Simulation summary

Q: What does r2SCAN+rVV10 give for the (132) surface of Ga5As3Te3 (Pmm2)?
A: The surface energy σ is 0.66 J/m².

Task: estimate the r2SCAN result for a (11-3)-oriented double perovskite Gd2ZnTiO6 surface.
Answer: surface energy σ 1.28 J/m²

Task: estimate the r2SCAN result for a (110)-oriented Cu2MgGeTe4 surface (I-42m, #121) (remark: may be polar).
Answer: surface energy σ 0.43 J/m²

Q: What does r2SCAN+rVV10 give for a (102)-oriented chalcopyrite Ga2AsP surface (I-42d, #122)?
A: The surface energy σ is 0.95 J/m².

Task: estimate the r2SCAN+rVV10 result for a (10-10)-oriented Ca3Ga2O6 surface (R-3m, #166) (remark: perhaps lowered by a distortion).
Answer: surface energy σ 0.99 J/m²

Task: estimate the r2SCAN result for the (10-10) surface of Co3Al2Si (P-3m1).
Answer: surface energy σ 2.38 J/m²

Task: estimate the r2SCAN result for a (01-15)-oriented Y4As3 surface (R-3m, #166).
Answer: surface energy σ 0.85 J/m²

Q: What does PBEsol give for a (112)-oriented α-MoB surface?
A: The surface energy σ is 3.00 J/m².